Calculated properties

When Mn2Ag3 intermetallic in I4/mmm, no. 139 is calculated with r²SCAN (remark: not the ground state), the ρ is 8.597 g/cm3, the average nearest-neighbor distance is 2.773 angstrom, the lattice constant a is 3.324 angstrom, the c-axis lattice parameter is 15.16 angstrom and the average of the 10 shortest interatomic distances from the Ag site is 2.845 angstrom. When La3POS2 in C2/m is calculated with r²SCAN, the ρ is 4.591 g/cm3, the average nearest-neighbor distance is 2.679 angstrom, the lattice constant a is 18.37 angstrom, the cell length b is 4.145 angstrom, the c-axis lattice parameter is 10.43 angstrom and the β (conventional cell) is 106.0 deg. We ran r²SCAN on BaCrPO6 in P312, no. 149 and found that its ρ is 4.571 g/cm3, its average nearest-neighbor distance is 1.832 angstrom, its lattice constant a is 4.814 angstrom, its c-axis lattice parameter is 5.725 angstrom and its average of the 6 shortest interatomic distances from the Cr site is 1.860 angstrom. We ran GGA-PBEsol on WTaMoNi5 intermetallic in Cm, no. 8 and found that its ρ is 12.55 g/cm3, its average nearest-neighbor distance is 2.492 angstrom, its lattice constant a is 8.410 angstrom, its cell length b is 5.177 angstrom, its c-axis lattice parameter is 6.156 angstrom and its β (conventional cell) is 131.9 deg. When tetragonal strontium dicarbide is calculated with GGA-PBEsol, the ρ is 3.337 g/cm3, the average nearest-neighbor distance is 1.756 angstrom, the lattice constant a is 4.056 angstrom, the c-axis lattice parameter is 6.753 angstrom and the d_min(Sr–any atom) is 2.745 angstrom. Measurements on SrC2 (I4/mmm) find a density of 3.26 g/cm³ (X-ray density) and a = 4.11, c = 6.68 Å (tetragonal). We ran r²SCAN on the titanium tungsten nitride Ti4WN5 in I4/mmm, no. 139 and found that its ρ is 7.654 g/cm3, its average nearest-neighbor distance is 2.115 angstrom, its lattice constant a is 3.013 angstrom, its c-axis lattice parameter is 21.29 angstrom and its average of the 6 shortest interatomic distances from the W site is 2.141 angstrom. When ordered Hf0.125Zr0.875 in Immm, no. 71 is calculated with r²SCAN, the ρ is 7.348 g/cm3, the average nearest-neighbor distance is 2.956 angstrom, the lattice constant a is 3.137 angstrom, the cell length b is 9.924 angstrom, the c-axis lattice parameter is 11.86 angstrom and the average of the 14 shortest interatomic distances from the Hf site is 3.302 angstrom. When Ta2CrFe intermetallic in P42/mmc, no. 131 is calculated with r²SCAN, the ρ is 13.49 g/cm3, the average nearest-neighbor distance is 2.658 angstrom, the lattice constant a is 6.137 angstrom and the c-axis lattice parameter is 6.143 angstrom. We ran HSE06+D3 on COTe in R3m, no. 160 and found that its ρ is 2.850 g/cm3, its average nearest-neighbor distance is 1.413 angstrom, its lattice constant a is 7.056 angstrom, its c-axis lattice parameter is 6.309 angstrom and its mean distance between the Te site and its first-shell neighbors is 1.926 angstrom. We ran r²SCAN on the mercury magnesium sulfide Hg5Mg2S7 in R-3m, no. 166 and found that its ρ is 7.497 g/cm3, its average nearest-neighbor distance is 2.708 angstrom, its lattice constant a is 3.836 angstrom, its c-axis lattice parameter is 66.52 angstrom and its average of the 6 shortest interatomic distances from the S site is 2.724 angstrom. We ran GGA-PBEsol on bixbyite-type iron sesquioxide (remark: doubtful) and found that its ρ is 5.437 g/cm3, its average nearest-neighbor distance is 1.877 angstrom, its lattice constant a is 9.206 angstrom and its average of the 6 shortest interatomic distances from the Fe site is 1.988 angstrom. As measured, it has a = 9.404 Å (β, cubic). As measured, Fe2O3 (haematite (α), R-3c) has a density of 5.3 g/cm³. When ZrSnTeS2Se in Cm is calculated with r2SCAN+rVV10, the ρ is 4.941 g/cm3, the average nearest-neighbor distance is 2.636 angstrom, the lattice constant a is 12.85 angstrom, the cell length b is 7.579 angstrom, the c-axis lattice parameter is 9.122 angstrom and the β (conventional cell) is 133.3 deg.